DFT results

When tetragonal SrAuZn3 (100) (space group I4mm, #107) (6.4 Å film) is calculated with r2SCAN+SOC, the specific surface energy is 0.88 J/m^2.
We ran PET-OMat-S (machine-learned potential) on the (11-20) surface of W4C3 (space group R-3m) (7.5 Å film) and found that its specific surface energy is 2.30 J/m^2.
When the (100) surface of AuCu (space group I41/amd) (11.3 Å film) is calculated with EAM (force field), the specific surface energy is 1.45 J/m^2.
We ran HISS on tetragonal Ir8Cu (100) (space group I4/mmm, #139) (4.0 Å film) (remark: doubtful: it includes the strain energy of another functional's geometry) and found that its specific surface energy is 3.11 J/m^2.